CrFe5Pt (space group R3m, No. 160) / SevenNet-l3i5 (machine-learned potential) / Voigt–Reuss–Hill shear modulus: 58.66 GPa / Young's modulus (Voigt–Reuss–Hill average): 162.9 GPa / elastic tensor component C11: 357.9 GPa / elastic tensor component C12: 239.1 GPa / elastic tensor component C13: 156.9 GPa / elastic tensor component C33: 378.0 GPa
Ge6SnSSe6 (space group R3m, No. 160) / SevenNet-0 (machine-learned potential) / Voigt–Reuss–Hill shear modulus: 5.73 GPa / Young's modulus (Voigt–Reuss–Hill average): 16.04 GPa / elastic tensor component C11: 55.44 GPa / elastic tensor component C12: 23.65 GPa / elastic tensor component C13: 17.93 GPa / elastic tensor component C33: 28.43 GPa
TiZnCd2 (space group P4/mmm, No. 123), fixed TiZnIn2 cell / HSE03 (remark: doubtful: differences from other cells or methods may come from unequal k-meshes, smearings or other settings) / Voigt–Reuss–Hill shear modulus: 38.62 GPa / Young's modulus (Voigt–Reuss–Hill average): 98.75 GPa / elastic tensor component C11: 109.1 GPa / elastic tensor component C12: 48.69 GPa / elastic tensor component C13: 60.87 GPa / elastic tensor component C33: 110.6 GPa
In2Al4As3Bi3 (space group P3m1) / DFT (PBEsol) / Voigt–Reuss–Hill shear modulus: 25.10 GPa / Young's modulus (Voigt–Reuss–Hill average): 64.62 GPa / elastic tensor component C11: 88.90 GPa / elastic tensor component C12: 32.56 GPa / elastic tensor component C13: 28.57 GPa / elastic tensor component C33: 98.20 GPa
GaIn4AsSb4 (space group R3m, No. 160) / PET-OMAD-S (machine-learned potential) / Voigt–Reuss–Hill shear modulus: 19.79 GPa / Young's modulus (Voigt–Reuss–Hill average): 51.56 GPa / elastic tensor component C11: 71.36 GPa / elastic tensor component C12: 28.19 GPa / elastic tensor component C13: 28.39 GPa / elastic tensor component C33: 79.34 GPa
CsClF6 (space group R-3m, No. 166) / DFT (PBEsol) / Voigt–Reuss–Hill shear modulus: 3.26 GPa / Young's modulus (Voigt–Reuss–Hill average): 8.87 GPa / elastic tensor component C11: 18.60 GPa / elastic tensor component C12: 7.35 GPa / elastic tensor component C13: 7.00 GPa
NaScW2O8 (space group P-3m1, No. 164) / PET-OMAD-S (machine-learned potential) / Voigt–Reuss–Hill shear modulus: 17.44 GPa / Young's modulus (Voigt–Reuss–Hill average): 45.86 GPa / elastic tensor component C11: 98.52 GPa / elastic tensor component C12: 53.57 GPa / elastic tensor component C13: 19.46 GPa / elastic tensor component C33: 41.61 GPa
lithium hexafluorostannate (Li2SnF6) (space group R3, No. 146) / DFT (PBEsol) / Voigt–Reuss–Hill shear modulus: 20.40 GPa / Young's modulus (Voigt–Reuss–Hill average): 51.11 GPa / elastic tensor component C11: 73.38 GPa / elastic tensor component C12: 25.58 GPa / elastic tensor component C13: 15.73 GPa
TiNbCo4Ag2 (space group P-4m2, No. 115) / MACE-MPA-0 (machine-learned potential) / Voigt–Reuss–Hill shear modulus: 46.86 GPa / Young's modulus (Voigt–Reuss–Hill average): 128.4 GPa / elastic tensor component C11: 198.4 GPa / elastic tensor component C12: 180.4 GPa / elastic tensor component C13: 125.3 GPa / elastic tensor component C33: 222.0 GPa
PtPd2Al (space group Fmmm, No. 69) / MACE-MPA-0 (machine-learned potential) / Voigt–Reuss–Hill shear modulus: 51.89 GPa / Young's modulus (Voigt–Reuss–Hill average): 140.9 GPa / Poisson's ratio from the Hill-averaged bulk and shear moduli: 0.358 / isotropic aggregate VP: 4.431 km/s / aggregate shear-wave velocity VS: 2.085 km/s / elastic-constant Debye temperature TD: 282.5 K
PdCu2In2 (space group R-3m) / PET-OMat-S (machine-learned potential) / Voigt–Reuss–Hill shear modulus: 19.54 GPa / Young's modulus (Voigt–Reuss–Hill average): 55.01 GPa / elastic tensor component C11: 166.3 GPa / elastic tensor component C12: 83.47 GPa / elastic tensor component C13: 71.88 GPa / elastic tensor component C33: 121.5 GPa
BaZrTi2O7 (space group C2) / MACE-MPA-0+D3(BJ) (machine-learned potential) / Voigt–Reuss–Hill shear modulus: 34.87 GPa / Young's modulus (Voigt–Reuss–Hill average): 93.13 GPa / Poisson's ratio from the Hill-averaged bulk and shear moduli: 0.336 / isotropic aggregate VP: 5.790 km/s / aggregate shear-wave velocity VS: 2.881 km/s / elastic-constant Debye temperature TD: 384.6 K
CoRh4Ni2Cu (space group P4mm) / r2SCAN meta-GGA (remark: doubtful) / Voigt–Reuss–Hill shear modulus: 90.36 GPa / Young's modulus (Voigt–Reuss–Hill average): 238.2 GPa / elastic tensor component C11: 339.4 GPa / elastic tensor component C12: 138.9 GPa / elastic tensor component C13: 184.1 GPa / elastic tensor component C33: 271.0 GPa
Ba5Cd (space group C2/m, No. 12) / PET-OMat-S (machine-learned potential) / Voigt–Reuss–Hill shear modulus: 5.93 GPa / Young's modulus (Voigt–Reuss–Hill average): 14.93 GPa / Poisson's ratio from the Hill-averaged bulk and shear moduli: 0.260 / isotropic aggregate VP: 2.137 km/s / aggregate shear-wave velocity VS: 1.218 km/s / elastic-constant Debye temperature TD: 105.7 K
Na5HF4 (space group C2/m, No. 12) / PET-MAD-S 1.6 (machine-learned potential) / Voigt–Reuss–Hill shear modulus: 31.54 GPa / Young's modulus (Voigt–Reuss–Hill average): 75.93 GPa / Poisson's ratio from the Hill-averaged bulk and shear moduli: 0.204 / isotropic aggregate VP: 5.729 km/s / aggregate shear-wave velocity VS: 3.495 km/s / elastic-constant Debye temperature TD: 497.2 K
CoNiIr (space group P3m1) / SevenNet-0 (machine-learned potential) / Voigt–Reuss–Hill shear modulus: 74.41 GPa / Young's modulus (Voigt–Reuss–Hill average): 204.3 GPa / elastic tensor component C11: 425.7 GPa / elastic tensor component C12: 239.8 GPa / elastic tensor component C13: 181.6 GPa / elastic tensor component C33: 366.3 GPa
Mn2Zr2CSn2 (space group I4/mmm, No. 139) / SevenNet-l3i5 (machine-learned potential) (remark: doubtful: the cell is unstable against strain in DFT) / Voigt–Reuss–Hill shear modulus: 35.77 GPa / Young's modulus (Voigt–Reuss–Hill average): 98.77 GPa / elastic tensor component C11: 168.6 GPa / elastic tensor component C12: 123.9 GPa / elastic tensor component C13: 108.7 GPa / elastic tensor component C33: 228.6 GPa
V3Hf2Ta3C8 (space group P2/m, No. 10) / MACE-MPA-0 (machine-learned potential) / Voigt–Reuss–Hill shear modulus: 200.0 GPa / Young's modulus (Voigt–Reuss–Hill average): 495.5 GPa / Poisson's ratio from the Hill-averaged bulk and shear moduli: 0.239 / isotropic aggregate VP: 7.221 km/s / aggregate shear-wave velocity VS: 4.231 km/s / elastic-constant Debye temperature TD: 634.4 K
Co6Pt2FeNi (space group Amm2, No. 38) / PET-OMat-S (machine-learned potential) / Voigt–Reuss–Hill shear modulus: 70.51 GPa / Young's modulus (Voigt–Reuss–Hill average): 179.7 GPa / Poisson's ratio from the Hill-averaged bulk and shear moduli: 0.274 / isotropic aggregate VP: 4.377 km/s / aggregate shear-wave velocity VS: 2.442 km/s / elastic-constant Debye temperature TD: 353.0 K
Nb2Co3Al (space group P4/mmm, No. 123) / PET-OMat-S (machine-learned potential) / Voigt–Reuss–Hill shear modulus: 70.21 GPa / Young's modulus (Voigt–Reuss–Hill average): 187.2 GPa / elastic tensor component C11: 269.1 GPa / elastic tensor component C12: 143.0 GPa / elastic tensor component C13: 145.6 GPa / elastic tensor component C33: 280.7 GPa
ScHf2TiC4 (space group P2/m, No. 10) / PET-OMAD-S (machine-learned potential) / Voigt–Reuss–Hill shear modulus: 136.0 GPa / Young's modulus (Voigt–Reuss–Hill average): 335.6 GPa / Poisson's ratio from the Hill-averaged bulk and shear moduli: 0.234 / isotropic aggregate VP: 6.652 km/s / aggregate shear-wave velocity VS: 3.921 km/s / elastic-constant Debye temperature TD: 570.1 K
Sc2Hf2Pd9Pt3 (space group Cm, No. 8) / PET-OMat-S (machine-learned potential) / Voigt–Reuss–Hill shear modulus: 76.98 GPa / Young's modulus (Voigt–Reuss–Hill average): 200.8 GPa / energy relative to the ordered I4/mmm structure: 0.435 meV/atom / Poisson's ratio from the Hill-averaged bulk and shear moduli: 0.304 / isotropic aggregate VP: 4.617 km/s / aggregate shear-wave velocity VS: 2.450 km/s
BaHOBr (space group P63mc, No. 186), fixed SrHOBr cell / MACE-MPA-0 (machine-learned potential) / Voigt–Reuss–Hill shear modulus: 9.79 GPa / Young's modulus (Voigt–Reuss–Hill average): 27.63 GPa / elastic tensor component C11: 64.22 GPa / elastic tensor component C12: 51.40 GPa / elastic tensor component C13: 35.82 GPa / elastic tensor component C33: 93.59 GPa
Ti4MnAu3 (space group P4/mmm) / MACE-MPA-0 (machine-learned potential) / Voigt–Reuss–Hill shear modulus: 31.12 GPa / Young's modulus (Voigt–Reuss–Hill average): 86.29 GPa / elastic tensor component C11: 174.0 GPa / elastic tensor component C12: 81.06 GPa / elastic tensor component C13: 122.1 GPa / elastic tensor component C33: 142.7 GPa